PBEsol on r²SCAN geometries run on TiN(001)/m-HfO2(010)/TiN(001) stack with 3.7 extra O atoms per nm², N vacancy (in the electrode's outer plane; nearest its centre are Ti at 2.1 Å, Ti at 2.2 Å and Ti at 2.3 Å) in a stack (remark: atoms' shifts narrowly missed their lab check; one small model of the interface) finished: initial-state Ti 2p binding-energy shift caused by the defect (one atom 2.1 Å from the defect's centre) = -0.14 eV, initial-state Ti 2p binding-energy shift caused by the defect (one atom 2.2 Å from the defect's centre) = -0.40 eV, initial-state Ti 2p binding-energy shift caused by the defect (mean over 2 atoms 2.3 Å from the defect's centre, the lower in value of 2 sorts there) = -0.39 eV, initial-state Ti 2p binding-energy shift caused by the defect (one atom 2.3 Å from the defect's centre, the higher in value of 2 sorts there) = -0.31 eV, initial-state O 1s binding-energy shift caused by the defect (one atom 2.8 Å from the defect's centre) = 0.08 eV, initial-state O 1s binding-energy shift caused by the defect (one atom 2.9 Å from the defect's centre) = 0.03 eV